[GGA-PBEsol] AsGe2Mg2P3 (C2) (remark: doubtful): effective mass of electrons = 0.35 m_e
[HSE] AgAlS2 (R-3m), uniaxial strain ∥ [1-100]: -3.6%: unit-cell parameter a = 3.458 Å, c = 21.87 Å, mass density = 4.286 g/cc, average nearest-neighbour interatomic distance = 2.365 Å, shortest center-to-vertex distance in the S coordination polyhedron = 2.364 Å, distance from sulfur to the furthest atom in its first coordination sphere = 2.413 Å; vs experimental value: unstrained AgAlS2 (chalcopyrite, I-42d): density = 3.94 g/cm³